First-principles data

phosphorus on Ni sites in the NiAl(110) / Ta-terminated WC-type TaN(0001) coincidence interface, most stable site, one solute atom per 1.51 nm², matched at 13:20 surface cells, rotated by 16.1°, TaN strained by 1.5% and -0.6% / DFT-r2SCAN (remark: an idealized interface, with no sites tried inside the TaN) / smallest P-Ni spacing around the P solute: 2.17 angstrom / smallest P-Al spacing around the P solute: 2.34 angstrom / smallest P-Ta spacing around the P solute: 2.39 angstrom / Q_Bader(P solute): -1.86 e / Voronoi volume of the P solute: 13.3 Å³